DFT results

We ran optB88-vdW on a B4TaV(11-20) slab in P6/mmm (slab thickness = 7.6 Å) and found that its electronic density of states near the Fermi level (within about 0.2 eV) is 0.311 states/eV per atom.

We ran MS1 on Pd_Ag^0 (site 1 of 3) in Ag5Pd2 in C2/m (28-site supercell, μ_Ag at the Ag-rich limit) (remark: doubtful: it includes the strain energy of another functional's geometry) and found that its defect formation energy is 0.12 eV.

When Au2MgYZn2 in P-3m1 is calculated with HISS, the electronic density of states near the Fermi level (within about 0.4 eV) is 0.360 states/eV per atom.

When LaNiPt4 in P-31m is calculated with DFT-r2SCAN, the length of lattice vector a is 5.390 Å and the c is 8.455 Å.

We ran DFT-PBEsol on a Bi2SSe2(001) slab in Pnma (slab thickness = 11.2 Å) and found that its electron affinity is 4.19 eV.

When a HgK2Te2(010) slab in C2/m (slab thickness = 14.1 Å) is calculated with SG4 (remark: doubtful: it includes the strain energy of another functional's geometry), the γ_surf is 0.10 J/m^2.

We ran HSE06+D3(BJ) on V_Se^0 (site 9 of 9) in Hf4SSe9Ta in P1 (simulation box of 30 atoms) and found that its electronic density of states near the Fermi level (within about 0.4 eV) is 0.104 states/eV per atom.

We ran r²SCAN+SOC on the (010) surface of Ba5Ca in Amm2 (8.5 Å film) and found that its E_vac − EF is 2.36 eV.

We ran rev-vdW-DF2 on a GaGe2MgSr(100) slab in I-4m2 (slab thickness = 4.3 Å) and found that its electronic density of states near the Fermi level (within about 0.2 eV) is 0.807 states/eV per atom.

We ran DFT-r2SCAN on TiNb2B2 in P4/mbm and found that its volume is 12.3 A^3/atom.

We ran DFT-r2SCAN on a CaInMg(001) slab in Pnma (slab thickness = 8.7 Å) and found that its electronic density of states near the Fermi level (within about 0.2 eV) is 0.842 states/eV per atom.

When Cu_Ag^0 in AgCu5 in P4/mmm (54-site supercell, μ_Ag at the Ag-rich limit) is calculated with N12 (remark: doubtful: it includes the strain energy of another functional's geometry), the defect formation energy is -0.27 eV.

When Y_In^0 in a sheet of I6InY (32-atom host supercell, chemical potentials taken from the elemental phases) is calculated with WC (remark: doubtful: it includes the strain energy of another functional's geometry), the defect formation energy is -3.99 eV.

We ran HSE12s+SOC on NbRh in P4/mmm and found that its calculated band gap is 0.00 eV. Experiment gives it a band gap of 0 eV (L1_0, a metal, no gap).

We ran SCAN+rVV10 on CrIr6Mn in P-6m2 and found that its electronic density of states near the Fermi level (within about 0.4 eV) is 0.719 states/eV per atom, its spin polarization near the Fermi level is 48.90 %, its highest spin moment of any atom is 2.940 Bohr magnetons and its mixing enthalpy with respect to P63/mmc CrIr3 and P63/mmc MnIr3 is -5.284 meV per atom.

We ran DFT-r2SCAN on V_Cu^0 in Cu6O8Sn in Fm-3m (30-atom host supercell, chemical potentials taken from the elemental phases) and found that its defect formation energy is 1.61 eV.

We ran DFT-HSE06 on a BiLa2N(100) slab in P4/nmm (slab thickness = 9.5 Å) (remark: doubtful: this k-mesh is coarse for a metal) and found that its electron affinity is 2.24 eV.

When Au3Cu2Pd22Y9 in P1 (dopants close together) is calculated with DFT-r2SCAN, the electronic density of states near the Fermi level (within about 0.4 eV) is 0.379 states/eV per atom and the pair association energy (negative favors association) is 0.116 eV.

When Fr2I6Th in P-3m1 is calculated with PET-MAD-S 1.6 (machine-learned potential), the volume is 51.6 A^3/atom.

When Ag substituting for Pd (site 3 of 3) in Pd8SbP2 in C2/m (12.5% Ag) is calculated with DFT-r2SCAN, the electronic density of states near the Fermi level (within about 0.4 eV) is 0.360 states/eV per atom.

We ran r²SCAN+SOC on MgSe2Sr in R-3m and found that its hole eff. mass (directional harmonic avg.) is 0.416 m0.

When an O6SrTa2(11-20) slab in P-31m (slab thickness = 5.3 Å) is calculated with HISS, the ionization energy is 8.37 eV.

We ran DFT-PBEsol on a neutral Cu vacancy (site 1 of 2) in MgCu2P2O8 in C2 (52-atom cell, from the pure elements) (remark: doubtful: two programs disagree under PBEsol) and found that its defect formation energy is 1.45 eV.

We ran DFT-PBEsol on Sc_Cr in A15 Cr3Rh (1 out of 24) (remark: doubtful) and found that its electronic density of states near the Fermi level (within about 0.4 eV) is 1.404 states/eV per atom, its spin polarization near the Fermi level is 1.45 %, its cell spin magnetic moment is 1.773 Bohr magnetons and its highest spin moment of any atom is 0.669 Bohr magnetons.